DFT results

Compound; Space group; Method; Real part of the dielectric function at 633 nm; Imaginary permittivity ε″ at 633 nm
BaPt2GaSn; P4/nmm; r2SCAN; -7.5; 15